formula  symmetry  system  method  remark  result
In-Zn-O in the amorphous phase (In:Zn at. ratio 1:5)  -  O atom (neighbours Zn at 1.98 Å (which has 4 O), Zn at 2.05 Å (4 O), Zn at 2.05 Å (4 O), In at 2.22 Å (5 O); 2.46 Å from the defect) at an O vacancy (charge +2; the missing O was bonded to 1 In and 3 Zn; nearest metals Zn at 2.2 Å, In at 2.3 Å, Zn at 2.3 Å, Zn at 2.5 Å and Zn at 3.3 Å)  HSE06 on r²SCAN geometries  such values missed their lab check; a learned potential made the glass  ¹⁷O QCC (C_Q) -1.40 MHz; quadrupolar asymmetry parameter ηQ 0.61
RhSi  Pnma, No. 62  migration of the silicon vacancy, self-diffusion, axes b < a < c, rich limits set by the pure elements or spontaneous vacancies, ignoring other compounds  RPBE on r²SCAN geometries  the same calculation in r2SCAN missed its lab check; a lower path may be missing; diffusion in real samples may be far faster  activation energy for diffusion including vacancy formation in the rhodium-rich limit 2.32 eV; activation energy for diffusion including vacancy formation in the silicon-rich limit 3.90 eV
Sn(CH3)4 + SiHCl → Sn(SiHClCH3)(CH3)3 (insertion, gas phase)  -  -  ωB97X-D3(BJ)  -  Sn···C separation in the product after cleavage of this bond 3.70 Å; MBO of the broken Sn–C bond in the product 0.00; product Sn-Si bond length (bond formed by the reaction) 2.53 Å; Mayer bond order of the product's new tin–silicon bond 0.86; product Si-C bond length (bond formed by the reaction) 1.87 Å; Mayer bond order of the product's new silicon–carbon bond 1.13
HfO2  Pca2_1, No. 29  fluorine–fluorine complex (F(O)–F(O)), charge -1, spin 1/2, on the O site with 3 Hf at a mean 2.10 Å and the O site with 4 Hf at a mean 2.18 Å, about C1 symmetry, nucleus: Hf with 6 O at 2.09 to 2.26 Å, 3.19 Å from the atom with the most spin  DD-PBE0 on HSE06 geometries  this charge is never the stable one; the electron may be partly the host's own  local spin population from Voronoi analysis 0.186 electrons
In-Zn-O in the amorphous phase (In:Zn at. ratio 2:1)  -  O atom (bonded to 3 In; to 4 In without the defect; 2.46 Å from the defect) at an O vacancy holding one H (charge -1; as H on metal; the missing O was bonded to 4 In; nearest metals In at 2.0 Å, In at 2.2 Å, In at 2.3 Å, In at 2.6 Å and Zn at 3.5 Å)  HSE06 on r²SCAN geometries  such values missed their lab check; a learned potential made the glass; it may ionize in a larger cell; metals trap two of the electrons, and in HSE06 such forms are almost never as stable as charge +1  ¹⁷O QCC (C_Q) 4.72 MHz
displacement of 2 H2O from aqueous [Pd(C2O4)(H2O)2] by C2O4²⁻ to form [Pd(C2O4)2]²⁻  -  ligand, in any protonation state: oxalate  DLPNO-CCSD(T)/CBS//B3LYP-D4 plus ωB97M-V/SMD solvation with no outer waters  the same calculation in ωB97M-V/SMD missed its lab check; the method's mean absolute error on like measurements is 9.5 log units  log K for binding at 25 °C 16.4
clean Si0.5Ge0.5(100)-p(2×2) with buckled dimers  -  C atom (bonded to 2 F and C, and to Si of the surface) of intact adsorbed hexafluorobutadiene, coverage 0.82 per nm²  r²SCAN on r²SCAN+rVV10 geometries  one random arrangement of the alloy  C Bader charge (ground state) 0.65 e; QTAIM charge of C in the presence of the core hole, including the hole's charge 0.01 e; Bader electrons gained by the adsorbate upon core-hole creation (overestimates the charge transfer) 0.34
o-ZrO2 (Pca2_1) anion-codoped with N (1.56% of the anion sites) and F (1.56% of the anion sites)  -  stress-free, Zr32O62NF cell, uniform polarization reversal with the polar and spacer layers swapping roles  GGA-PBEsol  not checked against measurements  polarization switching barrier 54.0 meV per formula unit; energy of the switched state referenced to the as-built state, dopants staying on the same sites 26.7 meV per formula unit; spontaneous polarization Ps (half the switched charge along c) 53.3 μC cm⁻²
C-type Y2O3  -  hafnium–vacancy complex (Hf(Y)–V(O)), charge -1, on the Y site with 6 O at 2.25 to 2.33 Å, atom: Hf with 5 O at 2.07 to 2.39 Å, part of the defect  r²SCAN  the vacancy's electrons may be shared out unevenly  net Bader charge on Hf in the ground state 1.58 e
4H-SiC  P6_3mc, No. 186  sulfur–fluorine complex (S(C)–F(i)), in its lowest form at each charge  HSE06  not checked against measurements  lowest principal value of the force dipole tensor at defect charge q = 0 (positive when it dilates the crystal) 24.9 eV; middle principal value of the elastic dipole tensor Pij at q = 0 (positive = expands the crystal) 25.4 eV; largest principal value of the elastic dipole tensor in charge state 0 (positive for lattice expansion) 25.9 eV
In-Ga-O in the amorphous phase (In:Ga at. ratio 1:1)  -  O atom (of a hydroxyl; neighbours Ga at 1.95 Å (which has 5 O), In at 2.16 Å (5 O); H at 0.975 Å; 0.98 Å from the defect) at interstitial H (charge +1; as a hydroxyl; nearest metals Ga at 2.4 Å, Ga at 2.4 Å, In at 2.8 Å, In at 2.9 Å and Ga at 3.0 Å), 1 eV broadening, energy scale calibrated to ZnO's measured peak  r²SCAN with half a core hole  such values missed their lab check; a learned potential made the glass; includes a lasting rearrangement of the glass  O K-edge absorption onset at a cross section of 0.25 Mb 533.42 eV; O K-edge XAS centroid (528–548 eV) 540.30 eV; O K-edge NEXAFS peak position (1st of 2) 536.6 eV; energy of the 2nd of 2 peaks in the O K-edge XANES 541.2 eV
α-cristobalite SiO2(101) with 4.9 single silanols per nm²  -  band of the Si-O stretch of OH bonded to Si (mixed with the bend of OH bonded to Si; motion of the slab's own bonds; 8 modes per cell) at the reacting site before the step O-H* + HfI4 → O-HfI3* + HI, 1.6 nm² cell  rev-vdW-DF2  -  avg. bond length (stretching bonds) 1.644 Å
ZrHfO4  Pc, No. 7  substitutional scandium impurity at the hafnium site (Sc(Hf)), polar orthorhombic phase, Hf and Zr in alternate (001) planes, charge 0, spin 1/2, about C1 symmetry, nucleus: Sc with 7 O at 2.11 to 2.32 Å, part of the defect, 2.16 Å from the atom with the most spin  PBEsol on HSE06 geometries  a lower, rearranged state exists  local spin population from Voronoi analysis -0.010 electrons
amorphous InGaZnO_x (In/Ga/Zn molar ratio 2/1/2)  -  O atom (bonded to 3 In; 3.00 Å from the defect) at an O vacancy holding one H (charge +1; as H on metal; the missing O was bonded to 2 In and 1 Ga; nearest metals In at 2.0 Å, Ga at 2.0 Å, In at 2.1 Å, Ga at 3.2 Å and Zn at 3.6 Å)  r²SCAN  such values missed their lab check; a learned potential made the glass; includes a lasting rearrangement of the glass  ¹⁷O QCC (C_Q) 3.95 MHz; quadrupolar asymmetry parameter ηQ 0.27
alpha-Al2O3  R-3c  Cd on Al's site, charge +1, spin 1, about C3 symmetry  PBEsol on HSE06 geometries  such values missed their lab check; not corrected for spin contamination; values under 150 MHz may be the supercell's  DSS -5 MHz; magnitude of the zero-field splitting parameter E (spin-spin contribution only) 0.00 MHz
low-density a-InGaZnO4 (ρ = 5.53 g/cm³)  -  O atom (of a hydroxyl; neighbours Ga at 1.90 Å (which has 5 O), Zn at 2.10 Å (4 O), Zn at 2.13 Å (4 O); H at 0.993 Å; 0.99 Å from the defect) at interstitial H (charge +1; as a hydroxyl; nearest metals Ga at 2.3 Å, Zn at 2.4 Å, Zn at 2.5 Å, Zn at 2.5 Å and Ga at 2.9 Å)  LAK ΔSCF on r²SCAN geometries  a learned potential made the glass; without the cell's charged background, about 0.2 eV higher per unit of positive charge  O 1s core-level shift (CLS) from the mean O binding energy in the pristine film 1.69 eV
HNMe2 adsorbed on Ge(100)-(2×1), with one SH and one H on each dimer, and every SH on the same side of the row  -  coverage 0.78 per nm², intact  r²SCAN+rVV10  at best metastable, as a reacted form is lower in r2SCAN+rVV10  minimum nonbonded N(ads)···H(surf) distance 2.45 Å
NbC  Fm-3m  dissolved V, rich limits set by the pure elements or spontaneous vacancies, ignoring other compounds  r²SCAN  not checked against measurements; this route is in doubt  equilibrium activation energy for diffusion by the interstitial mechanism, relative to its most stable site (Nb-rich limit) 8.03 eV; equilibrium activation energy for diffusion by the interstitial mechanism, relative to its most stable site (C-rich limit) 8.09 eV
amorphous InGaZnO_x (In/Ga/Zn molar ratio 3/1/1)  -  O atom (of a hydroxyl; neighbours In at 2.20 Å (which has 5 O), In at 2.22 Å (5 O), In at 2.40 Å (6 O); H at 1.003 Å; 1.0 Å from the defect) at interstitial H (charge +1; as a hydroxyl; nearest metals In at 2.6 Å, Ga at 2.7 Å, In at 2.7 Å, In at 2.8 Å and In at 2.8 Å)  r²SCAN with a full core hole  such values missed their lab check; a learned potential made the glass  O K-edge XAS onset shift vs. the same atom in the defect-free structure 1.40 eV; defect-induced shift of the same atom's O K-edge absorption centroid 0.82 eV
additional O atom in a-Ti35Si22N43  -  in one cell, at the most stable site, with nearby atoms Si 1.63, Ti 2.02, Ti 2.14 Å away, without zero-point energy  RPBE on rescaled r²SCAN geometries  not checked against measurements; a most stable site has a host atom moved to another place, and a lower one may have been missed; a learned potential made the glass  E_sol (most stable site, per atom, vs. triplet O2 gas) -3.79 eV
(Zn, W) co-doped monoclinic ZrO2 (P21/c) with 6.25% Zn and 6.25% W on the cation sites  -  stress-free, one quasi-random Zr28Zn2W2O64 cell  HSE06 on r²SCAN+rVV10 geometries  not checked against measurements  calculated band gap Eg (counting any defect levels) 4.00 eV
nickel segregated at the Mo(110)∥TiN(001) coincidence interface  -  one solute atom per 0.84 nm², matched at 12:10 surface cells, rotated by 26.2°, TiN strained by -1.9% and -4.1%  RPBE  not checked against measurements; an idealized interface, with no sites tried inside the TiN  ΔE_seg for the most stable segregation site, bulk Mo substitutional reference (negative = attractive) -1.56 eV
amorphous InGaZnO_x (In/Ga/Zn molar ratio 2/3/1)  -  H atom (neighbours Ga at 1.64 Å (which has 3 O), In at 1.90 Å (4 O); nearest O at 2.61 and 2.64 Å) at interstitial H (charge -1; as H on metal; nearest metals Ga at 1.6 Å, In at 1.9 Å, Ga at 2.9 Å, In at 3.3 Å and Ga at 3.4 Å)  r²SCAN  such values missed their lab check, which had only other elements; a learned potential made the glass; usually not the lowest form at this charge; includes a lasting rearrangement of the glass  electric quadrupole coupling constant C_Q of the ²H nucleus 0.082 MHz; quadrupolar asymmetry parameter ηQ 0.20
Co(CO)2* → Co(CO)* + CO* on Al(CH3)-precovered (6.6 nm⁻²) Al/Co-terminated CoAl(110)  -  0.91 nm² cell  RPBE//rev-vdW-DF2  this method puts whole depositions too far uphill; the layer rearranges into a higher form than its reference, and a lower one may exist; an adsorbed state may be short-lived  reaction energy at infinite separation of the adsorbed species -0.86 eV